formula	case	functional	remark	initial-state part of the Nb 3d5/2 shift (relative to Nb bonded to 5 Cl in gaseous NbCl5) [eV]
amorphous HfO2 with 6.7 OH per nm²	Nb atom (bonded to 5 Cl, and to O of the surface) of intact adsorbed NbCl5, coverage 0.84 per nm²	r²SCAN ΔSCF on r²SCAN+rVV10 geometries	not checked against measurements; one small patch, and a learned potential made the glass; a bond of the surface opens; less sure for a transition metal in a compound	-1.68